{"compound": "tetragonal AlInNi2Pt2Ti2", "space_group": "P-4m2", "system": "[001] axis strained uniaxially by +0.5%", "method": "r2SCAN", "cell volume per atom [Å^3/atom]": 14.7}
{"compound": "Li3Zn", "space_group": "Fm-3m", "method": "rMS-RPBEl", "cell volume per atom [Å^3/atom]": 17.1}
{"compound": "rhombohedral Ga4InSb5", "space_group": "R3m", "system": "under biaxial strain of +1.2% in the (0001) plane", "method": "HSE06", "cell volume per atom [Å^3/atom]": 30.7}
{"compound": "tetragonal BiF4Fr2H2Rb", "space_group": "I4/mmm", "method": "SCAN+rVV10", "cell volume per atom [Å^3/atom]": 23.1}